Computed values

r2SCAN+rVV10 gives the band of the O-H stretch of weakly hydrogen-bonded OH bonded to Hf and Si (one mode per cell) at the reacting site after the step O-HfI3* + NH3 → O-HfI2(NH2)* + HI (earlier: HfI4 binds at O-H and loses I as HI) on α-cristobalite SiO<sub>2</sub>(101) surface with 4.9 single silanol groups per nm² (A<sub>cell</sub> = 1.6 nm²) (remark: the product may have lower forms) a mean length of the stretching bonds of 0.971 Å, a Cartesian force constant between the bond's two atoms (along the bond) of 45.3 eV/Å² and a hydrogen-bond length from H to I of 2.88 Å.